compound	system	method	remark	result
Rh(acac)3 adsorbed on Al/Rh-terminated RhAl(110)	acac: acetylacetonate	rev-vdW-DF2	this method missed its lab check	binding energy to the surface (negative if bound) -1.08 eV; E_f (vs. Rh(s), CH4(g), H2O(g), H2(g)) 15.64 eV
4H-SiC	native Si interstitial, total magnetization (μB): 1 for q = +3, 0 for q = +2	r²SCAN	one charge is never the lowest (negative U); this method missed its lab check	transition level ε(3+/2+) measured from the VBM 0.52 eV; transition level ε(3+/2+) measured down from the CBM 2.09 eV
SiCl2SiCl3(ads) on the mixed Mo–Si termination of tetragonal MoSi2(110)	-	rev-vdW-DF2	-	q_Bader(ads) -0.56 e; work-function difference between the surface with and without the adsorbate, one adsorbate per 1.25 nm² 0.57 eV; highest harmonic wavenumber of the adsorbate 546 cm-1
gaseous GaMe(nPr)	name: methyl(propyl)gallium	ωB97M-V//ωB97X-D3(BJ)	-	Ga 4p AO contribution to the ionized MO (vertical ionization) 43 %; Ga 4s AO contribution to the ionized MO (vertical ionization) 22 %; C 2p AO contribution to the ionized MO (vertical ionization) 20 %; H 1s AO contribution to the ionized MO (vertical ionization) 5 %; vacated-MO fraction outside the free atoms' occupied AO shells (vertical ionization) 7 %; r_rms (ionized orbital, vertical ionization) 1.9 Å
Rh_5 cluster on 1L-MoTe2	lowest-lying isomer found, unreacted with the support	PBEsol	the same calculation in r2SCAN+rVV10 missed its lab check	Eb = [n E_adatom/slab − E_cluster/slab − (n − 1) E_slab]/n 0.67 eV; energy required to detach a single atom from the cluster onto the bare surface as an isolated adatom 0.76 eV; excess energy per atom relative to the bulk metal 2.08 eV; Eb = (E_slab + n E_atom − E_cluster/slab)/n 4.60 eV
adsorbed AlF(N(CH3)2)2 on the aluminum-terminated (100) surface of RuAl	-	optB88-vdW//rev-vdW-DF2	the same calculation in rev-vdW-DF2 missed its lab check on binding energies	G_ads (harmonic), 10 Pa, 200 °C -1.87 eV; G_ads (harmonic), 10 Pa, 300 °C -1.54 eV; G_ads (harmonic), 10 Pa, 400 °C -1.21 eV
hexagonal GaN	native N interstitial, charge +1, spin 1, about Cs symmetry, nucleus: Ga with 4 N at 1.90 to 1.96 Å, 1.96 Å from the atom with the most spin	HSE06	the isotropic part lacks core polarization	smallest-magnitude principal value of the ⁶⁹Ga hyperfine tensor 38.8 MHz; intermediate-magnitude principal value of the ⁶⁹Ga hyperfine tensor 39.3 MHz; ⁶⁹Ga principal hyperfine coupling constant (largest in magnitude) 73.6 MHz
Mg(EtCp)2 adsorbed on α-cristobalite SiO2(101) with 4.9 single silanols per nm²	adsorbed as the whole molecule, 0.61 per square nanometre	r2SCAN+rVV10	-	distortion energy of the surface on adsorption 0.18 eV; distortion energy of the adsorbate, E_dist,ads 0.36 eV; adsorbate-slab interaction energy, excluding deformation energies -1.46 eV; change in nonlocal dispersion energy on adsorption -0.57 eV
bare monoclinic WO3(001)	ordered monolayer of the carboxylic acid C12H24O3 (R-COOH → RCOO* + H*, R = 11-hydroxyundecyl, H* on a surface anion), 3.69 molecules per nm², 2 per cell	r2SCAN+rVV10 on rev-vdW-DF2 geometries	not checked against measurements; protons moved, so the layer isn't quite the equation's product	per-molecule reaction energy ΔEr (from the uncoated surface and gaseous reactant, ΔEr < 0 favorable) -2.32 eV
0.25 ML O(fcc)/Ir(111)-(2×2)	I atom (bonded to Hf) of intact adsorbed HfI4, surface concentration Γ = 0.98 nm⁻²	r2SCAN+rVV10	partly dissociated, with a bond stretched by over 18%; at best metastable, as a reacted form is lower; a bond of the surface opens	length of the I–Hf bond 2.77 Å; z coordinate relative to the highest non-hydrogen atom of the slab without adsorbate 3.9 Å
ZrO2 + 6.25 at.% Ba (cation basis), orthorhombic Pbca, antipolar, with 3.12% of O sites empty to balance the dopant charge	σ = 0, single SQS configuration, Zr30Ba2O62	r2SCAN+rVV10	-	average Bader charge of Ba 1.54 e; average Bader charge of Zr 2.68 e; average Bader charge of O -1.34 e
the aqueous conversion of [W(OH)4(H2O)2] (distorted octahedral, triplet) to [W(OH)4(H2O)] (trigonal bipyramidal, triplet)	balanced by liquid water	r2SCAN-D4/SMD//B3LYP-D4 with no outer waters	not checked against measurements	ΔG°(25 °C) 6.5 kJ mol⁻¹